Crystal, Symmetry, Case, Functional, Result
BaPtNiAl5, Imm2, "(1 0 0) surface plane, 6.2 Å thick layer", DFT-HSE06, density of states within about 0.2 eV of the Fermi level 0.463 states/eV per atom
HfZr2PtAuNiAl3, Imm2, -, SevenNet-l3i5 (machine-learned potential), shear modulus (Hill average) 25.83 GPa; Young's modulus (Hill average) 72.74 GPa; highest zone-centre vibration of the computed cell 300.0 cm⁻¹; energy of mixing from HfZr2Pt2NiAl3 and HfZr2Au2NiAl3 in the Amm2 structure 5.185 meV/atom; Poisson's ratio (Hill average) 0.408; longitudinal speed of sound in a polycrystal 4.221 km/s